Computed values

formula, system, theory, remark, result
amorphous InGaZnO4 (cooled at 3 K/ps), "O atom (bonded to 2 Ga and 1 Zn; 2.60 Å from the defect) at interstitial H (charge -1; as H on metal; nearest metals Ga at 1.7 Å, Zn at 1.9 Å, Ga at 2.4 Å, Ga at 2.6 Å and Ga at 3.2 Å)", HSE06 on r2SCAN geometries, such values missed their lab check; a learned potential made the glass; usually not the lowest form at this charge, ¹⁷O quadrupolar coupling constant C_Q 4.70 MHz
fluorine-terminated (0001) surface of α-quartz SiO2 (9.7 F atoms per nm²), "etch step (*O)SiF3 + COF2(g) → *OCOF + SiF4(g) (COF2 breaking the last Si-O back bond; once the site has reacted with 1 HF), 1.44 nm² cell", transition-state theory on HSE06-D3(BJ)//r2SCAN+rVV10, r2SCAN+rVV10 missed its lab check on barriers, log10 of the reaction rate per free site in s⁻¹ from the gas phase at 1 Torr and 25 °C -45.0; log10 of the reaction rate per free site in s⁻¹ from the gas phase at 1 Torr and 250 °C -26.1; log10 of the reaction rate per free site in s⁻¹ from the gas phase at 1 Torr and 600 °C -15.9; common logarithm of the rate coefficient in s⁻¹ for crossing the barrier from the adsorbed state at 25 °C -37.3; common logarithm of the rate coefficient in s⁻¹ for crossing the barrier from the adsorbed state at 250 °C -17.3
"thiophene adsorbed on hydroxylated α-Al2O3(0001), with 15.3 bridging OH per nm²", "coverage 0.73 per nm², intact", RPBE-D3//r2SCAN+rVV10, not checked against measurements, binding energy to the surface (negative if bound) -0.52 eV
"Mo bicrystal (bcc) with O interstitial at its asymmetric Σ27 (1 -4 1)/(-11 -4 5) boundary, 35.4°", "site ranked 74 of 87 from the most stable by a learned potential, 0.79 solute atoms per nm²", GGA-PBEsol, not checked against measurements, segregation energy vs. lowest-energy bulk site in Mo (E_seg < 0: bound) -0.37 eV